Computed values

compound	space group	method	result
Nb2Sr3O7	No. 139	r²SCAN	surface energy of the lowest termination of the easiest face 0.67 J/m²; work function of the lowest termination of the easiest face 2.14 eV
Ga2Mg6As2Se5	No. 166	r2SCAN+rVV10	shear modulus 45 GPa; Young's modulus 110 GPa